Computed values

When SnSe, doped with 10^18.85 cm⁻³ Na, grown at 460 °C with anion share 1 is calculated with VASP (PBEsol with hybrid band edges) (remark: in holes, at the solubility limit), the log10 of the doping limit per cm³ is 19.95.